r²SCAN+rVV10 run on CrB-type TaB(001) grown on cubic Ba3SnO(110), coincidence cell 2 finished: interface separation energy = 1.30 J/m2, minimum distance across the interface d_min = 2.65 angstrom, work function difference (TaB minus Ba3SnO) = 2.03 eV
r²SCAN+rVV10 run on cubic CdS(100) grown on α-NdB3O6(10-1) finished: interface separation energy = 0.619 J/m2, minimum distance across the interface d_min = 2.48 angstrom, dipole-induced potential shift at the interface = 0.733 eV
r²SCAN+rVV10 run on cubic CdSe(110) grown on orthorhombic Zn2SnO4(100) [spinel (110)], coincidence cell 2 finished: interface separation energy = 0.929 J/m2, minimum distance across the interface d_min = 2.18 angstrom, dipole-induced potential shift at the interface = -0.0442 eV
r²SCAN+rVV10 run on cubic CaSe(100) grown on trigonal CdAs2O6(10-12) finished: interface separation energy = 0.872 J/m2, minimum distance across the interface d_min = 2.22 angstrom, dipole-induced potential shift at the interface = -1.21 eV